DFT results

Formula	Symmetry	System	Theory	Remark	Result	experimental value
Ti5InBi2	I4/mcm	-	DFT (PBEsol)	-	E_f -0.2 eV atom⁻¹	-
InPO4	I-4	-	DFT (PBEsol)	-	calculated min. direct gap 3.812 eV	-
Zr5Pb3P	P63/mcm	Se-on-P substitution, 1 of 4 replaced	DFT (r2SCAN)	-	average DOS within approximately ±0.4 eV of the Fermi level 0.498 states/eV per atom	-
Ti6CN2O3	P-1	neutral C-on-N antisite, 36-atom cell, from the pure elements	PET-OMAD-S (machine-learned potential)	-	defect formation enthalpy ΔH_f 1.5 eV	-
Sr3CaIr2Rh6	R3m	-	DFT (r2SCAN)	-	volume per atom 19 Å³ per atom	-
La3Pt4Ga4	Immm	-	DFT (PBEsol)	-	E_f -0.9 eV atom⁻¹	-
Ta5VNi2	P-4m2	-	SOGGA	-	average DOS within approximately ±0.4 eV of the Fermi level 1.073 states/eV per atom; mixing energy relative to Ta3Ni and V3Ni in the Pm-3n structure 23.17 meV/atom	-
LaZn3Si	I4mm	(1 0 0)-oriented surface, 6.2 Å thick	BEEF-vdW	-	average DOS within approximately ±0.2 eV of the Fermi level 0.522 states/eV per atom	-
Ba3Fe2PbO9	P-3m1	-	hybrid DFT (HSE06)	-	average DOS within approximately ±0.4 eV of the Fermi level 0.079 states/eV per atom; spin polarization near E_F 94.81 %; largest single-site spin moment (m_max) 3.692 μ_B	-
Cs2PdH4	P42/mnm	(100) surface, 12.2 Å film	hybrid DFT (HSE06)	-	electron affinity χ 0.9 eV	-
Zn6Te5S	P31m	-	DFT-LDA	doubtful: it includes the strain energy of another functional's geometry	E_f -0.3 eV atom⁻¹	-
FeZn2	I41/amd	-	PBEsol+DMFT	-	calculated energy gap 0.0 eV	-
α-K2Bi8Se13	-	I-on-Se substitution (site 4 of 7), 1 of 26 replaced	hybrid DFT (HSE06)	-	calculated widest band gap in the vicinity of the Fermi level 1.252 eV; calculated E_LUMO − E_HOMO 0.000 eV	undoped K2Bi8Se13 (β, P21/m): band gap 0.59 eV (298 K)
Ti4Mo3	C2/m	-	EAM (force field)	-	lowest ω_opt(Γ) (< 0 if imaginary) 139.4 cm⁻¹	-
La9Ru4In5	I4/mmm	neutral Ru self-interstitial, supercell of 36 atoms	hybrid DFT (HSE06)	-	average DOS within approximately ±0.4 eV of the Fermi level 0.515 states/eV per atom	-
PdNi3Ga3Al	R3	-	r2SCAN+rVV10	-	average DOS within approximately ±0.4 eV of the Fermi level 0.343 states/eV per atom	-